Calculated properties

Task: estimate the optB86b-vdW result for the GaSe/GaSe bilayer at 0° twist with its top layer translated halfway from AbbA BccB to AbbA CaaC registry (out-of-plane pressure of 8 GPa, stacking labeled bottom to top, anions in uppercase) (remark: not checked against measurements; sensitive to the choice of valence shells).
Answer: energy/enthalpy difference from AbbA BccB stacking 84.74 meV per unit cell and interlayer separation measured between the facing planes of atoms 2.658 angstrom